Computed values

Calculations on KSnO3 (P4mm, #99) with MS2 (remark: doubtful: it includes the strain energy of another functional's geometry) yield a formation enthalpy of -1.23 eV per atom.
Calculations on YScAlN3 (Imm2, #44) with r2SCAN yield a formation enthalpy of -1.68 eV per atom.
Calculations on HgPbSe2 (P4/mmm) with PBEsol yield a formation enthalpy of -0.29 eV per atom.
Calculations on Ba2Fe4S3Se3 (Amm2, #38) with optB88-vdW (remark: doubtful: it includes the strain energy of another functional's geometry) yield a formation enthalpy of -0.98 eV per atom.
With SevenNet-l3i5 (machine-learned potential), we obtain for C7Si3 (R3m) a formation enthalpy of 0.45 eV per atom.
Calculations on ZrSi3C4 (R3m, #160) with LDA (remark: doubtful: it includes the strain energy of another functional's geometry) yield a formation enthalpy of 0.64 eV per atom.
Calculations on CdZn3O4 (Cm) with r²SCAN+D3(BJ) (remark: doubtful: it includes the strain energy of another functional's geometry) yield a formation enthalpy of -1.51 eV per atom.
With PBE, we obtain for HfWO5 (Amm2, #38) (remark: doubtful: it includes the strain energy of another functional's geometry) a formation enthalpy of -2.56 eV per atom.
Calculations on LiAu2H6 (P321) with PBEsol yield a formation enthalpy of 0.05 eV per atom.
Calculations on GaAlO3 (I4/mcm, #140) with PBEsol yield a formation enthalpy of -2.12 eV per atom.
Calculations on Ag2AuSn (Pmm2, #25) with PW91 yield a formation enthalpy of -0.05 eV per atom.
With LDA, we obtain for W3AgS3 (P63/m, #176) a formation enthalpy of -0.33 eV per atom.
Calculations on Nb3Au (Pm-3n) with PBE (remark: doubtful: it includes the strain energy of another functional's geometry) yield a formation enthalpy of -0.10 eV per atom.
With PBE, we obtain for Co2TaGe2 (Pbcm) a formation enthalpy of -0.22 eV per atom.
Calculations on Pb2V2Te5 (P-3m1, #164) with rVV10 yield a formation enthalpy of -0.17 eV per atom.
With r²SCAN+rVV10, we obtain for Ti3CN2 (I4/mmm) (remark: doubtful: it includes the strain energy of another functional's geometry) a formation enthalpy of -1.73 eV per atom.